1. Ac2CoSnO6 (space group C2/m), neutral Co-on-Ac antisite, 30-atom cell: CAM-B3LYP (remark: not the ground state; doubtful) theoretical largest eigenvalue gap in the neighborhood of the Fermi level 3.855 eV
2. rutile-type PdF2, (001)-oriented surface, thickness t = 3.5 Å: WC (remark: doubtful: it includes the strain energy of another functional's geometry) E_surf 0.73 J/m²
3. TiNbGaAl (space group Pmmm): r2SCAN meta-GGA unit cell dimension a 3.907 Å, cell length b 4.009 Å, c 4.086 Å
4. Al2BAs3 (space group Imm2), (010) surface, 11.4 Å film: DFT (PBEsol) E_surf 1.02 J/m²
5. Hf2ZrNbN4 (space group Pmm2), neutral Nb antisite on the Zr site, calculated in a cell of 32 atoms: r2SCAN meta-GGA mean outward relaxation of the nearest neighbours around the defect -0.003 Å, largest displacement of a host atom 0.128 Å
6. Cu2Bi2O2SSe (space group P4mm), ultrathin sheet, number of layers: 1: r2SCAN+rVV10 cleaving energy 2.03 J/m²
7. NbSeI (space group F-43m), (110) surface, 9.4 Å film: r2SCAN meta-GGA ionisation energy 4.95 eV
8. RbK2Bi (space group P-6m2), Sr substituting for K (next to 3 Bi and 6 K), 1 in 12: AM05 (remark: doubtful) net spin magnetic moment per cell 0.000 Bohr magnetons, largest single-site spin moment (m_max) 0.000 Bohr magnetons
9. Ni5Ge3 (space group P63/mcm), substitutional Si impurity at the Ge site, 1/12 substitution: r2SCAN meta-GGA energy of substitution -0.76 eV
10. HfZr2S2Te2Se2 (space group Cm): r2SCAN+D3(BJ) average distance from Se to its 3 nearest neighbors 2.686 Å, average distance from Te to its 3 nearest neighbors 2.892 Å
11. SrNbIr (space group P4/nmm): rev-vdW-DF2 mean density of states in a window of roughly ±0.4 eV centred on EF 0.800 states/eV per atom
12. Ta3MoC4 (space group Pm-3m): HSE06 hybrid DFT mean density of states in a window of roughly ±0.4 eV centred on EF 0.323 states/eV per atom